Calculated properties

Formula; Case; Theory; Remark; Result
the aqueous equilibrium [In(C6H5N3)(H2O)5]³⁺ + C6H5N3 ⇌ [In(C6H5N3)2(H2O)4]³⁺ + H2O; ligand, in any protonation state: benzotriazole; r²SCAN-D4/SMD//B3LYP-D4 with 12 explicit outer waters; "the same calculation in ωB97M-V/SMD missed its lab check; the method's mean absolute error on like measurements is 2.9 log units"; log K for binding at 25 °C 1.1
[Ir(H2O)6]³⁺(aq) + C2H4NO2⁻(aq) ⇌ [Ir(C2H4NO2)(H2O)4]²⁺(aq) + 2 H2O; ligand, in any protonation state: glycinate; ωB97M-V/SMD//B3LYP-D4 with 12 explicit outer waters; "this method missed its lab check; the method's mean absolute error on like measurements is 2.5 log units"; "log K for binding at 25 °C 18.5; standard reaction free energy ΔG° at 25 °C -105.9 kJ mol⁻¹"
the aqueous equilibrium [Ir(H2O)6]³⁺ + C3H2O4²⁻ ⇌ [Ir(C3H2O4)(H2O)4]⁺ + 2 H2O; ligand, in any protonation state: malonate; r²SCAN-D4/SMD//B3LYP-D4 with no outer waters; "the same calculation in ωB97M-V/SMD missed its lab check; the method's mean absolute error on like measurements is 10.1 log units"; log K for binding at 25 °C 28.9
the aqueous equilibrium [Ru(C2H3N3)(H2O)5]²⁺ + C2H3N3 ⇌ [Ru(C2H3N3)2(H2O)4]²⁺ + H2O; ligand, in any protonation state: 1,2,4-triazole; ωB97M-V/SMD//B3LYP-D4 with no outer waters; "this method missed its lab check; the method's mean absolute error on like measurements is 9.3 log units"; "log K for binding at 25 °C 7.0; standard reaction free energy ΔG° at 25 °C -40.1 kJ mol⁻¹"
the aqueous equilibrium [In(H2O)6]³⁺ + C6H18N4 ⇌ [In(C6H18N4)(H2O)2]³⁺ + 4 H2O; ligand, in any protonation state: triethylenetetramine; ωB97M-V/SMD//B3LYP-D4 with no outer waters; "this method missed its lab check; the method's mean absolute error on like measurements is 9.3 log units"; "log K for binding at 25 °C 33.6; standard reaction free energy ΔG° at 25 °C -191.7 kJ mol⁻¹"
aqueous-phase ligand substitution ([Ag(C2H8N2)(H2O)2]⁺ + C2H8N2 → [Ag(C2H8N2)2]⁺ + 2 H2O); ligand, in any protonation state: ethylenediamine; ωB97M-V/SMD//B3LYP-D4 with no outer waters; "this method missed its lab check; the method's mean absolute error on like measurements is 9.3 log units"; "log K for binding at 25 °C 6.8; standard reaction free energy ΔG° at 25 °C -38.9 kJ mol⁻¹"
ligand substitution reaction of [Ba(H2O)9]²⁺ with C6H5O7³⁻ that produces [Ba(C6H5O7)(H2O)5]⁻ and 4 H2O in aqueous medium; ligand, in any protonation state: citrate; PBE0-D3(BJ)/SMD//B3LYP-D4 with no outer waters; "the same calculation in ωB97M-V/SMD missed its lab check; the method's mean absolute error on like measurements is 10.0 log units"; log K for binding at 25 °C 12.9
the aqueous equilibrium [Y(SO4)(H2O)7]⁺ + SO4²⁻ ⇌ [Y(SO4)2(H2O)7]⁻; ligand, in any protonation state: sulfate; ωB97M-V/C-PCM//B3LYP-D4 with no outer waters; the same calculation in ωB97M-V/SMD missed its lab check; log K for binding at 25 °C 14.9
addition of one C2H4NO2⁻ ligand to [Al(C2H4NO2)2(H2O)2]⁺ in water to form neutral [Al(C2H4NO2)3] with loss of 2 H2O; ligand, in any protonation state: glycinate; PBE0-D3(BJ)/SMD//B3LYP-D4 with no outer waters; "the same calculation in ωB97M-V/SMD missed its lab check; the method's mean absolute error on like measurements is 10.0 log units"; log K for binding at 25 °C 15.8
ligand substitution [Ba(H2O)9]²⁺ + NO3⁻ ⇄ [Ba(NO3)(H2O)8]⁺ + H2O in aqueous medium; ligand, in any protonation state: nitrate; ωB97M-V/SMD//B3LYP-D4 with no outer waters; "this method missed its lab check; the method's mean absolute error on like measurements is 9.3 log units"; "log K for binding at 25 °C 1.0; standard reaction free energy ΔG° at 25 °C -5.7 kJ mol⁻¹"
aqueous-phase conversion of [Y(H2O)8]³⁺ to [YBr(H2O)7]²⁺ by coordination of Br⁻ and loss of H2O; -; PBE0-D3(BJ)/SMD//B3LYP-D4 with 12 explicit outer waters; "the same calculation in ωB97M-V/SMD missed its lab check; the method's mean absolute error on like measurements is 3.3 log units; a species may have a lower form"; log K for binding at 25 °C -1.9
reaction of [GeCl(H2O)2]⁺ with Cl⁻ in water to give dissolved [GeCl2(H2O)] and H2O; -; ωB97M-V/SMD//B3LYP-D4 with 12 explicit outer waters; "this method missed its lab check; the method's mean absolute error on like measurements is 2.5 log units"; "log K for binding at 25 °C -1.4; standard reaction free energy ΔG° at 25 °C 8.1 kJ mol⁻¹"